{"compound": "Ca5Sn3H", "space_group": "Fmmm", "system": "Cd on the Ca site (CdCa) (4-fold site), 1/20 substitution", "method": "r2SCAN", "substitution energy [eV]": 0.86}
{"compound": "Fe2NiGa", "space_group": "F-43m", "system": "(1 1 0) slab, 4.0 Å thick", "method": "HSE06", "remark": "doubtful", "electronic DOS in a window of about ±0.2 eV centered on the Fermi energy [states/eV per atom]": 0.308, "spin polarization ratio near the Fermi energy [%]": 24.36}
{"compound": "PdSnSe3", "space_group": "C2/m", "system": "neutral vacancy on the Sn sublattice (VSn), supercell of 30 atoms", "method": "DD-r²SCANH", "maximum local spin moment [Bohr magnetons]": 0.426}
{"compound": "CdTe", "space_group": "Pbca", "method": "vdW-DF3-opt1", "remark": "doubtful: it includes the strain energy of another functional's geometry", "enthalpy of formation [eV per atom]": -0.30, "experimental value": "CdTe (F-43m): formation enthalpy -92.5 kJ/mol, or -0.479 eV/atom (single crystal, 298 K)"}
{"compound": "MnFeGe", "space_group": "Pmmn", "system": "(0 1 0) slab, 5.7 Å thick", "method": "LDA", "work function φ [eV]": 4.78}
{"compound": "Fr2AgBiI6", "space_group": "Fm-3m", "system": "Ge on the Bi site (GeBi), 1/4 substitution", "method": "PBEsol", "remark": "doubtful", "substitution energy [eV]": 0.75}
{"compound": "zinc-blende CdS", "space_group": "F-43m", "system": "Pd substituting for Cd, 1 in 16", "method": "r2SCAN", "substitution energy [eV]": 2.65}
{"compound": "CdZnSiO4", "space_group": "Cm", "system": "Au substituting for Zn (3-fold site), 1 in 4", "method": "r2SCAN", "net spin magnetisation per cell [Bohr magnetons]": 1, "maximum local spin moment [Bohr magnetons]": 0.374}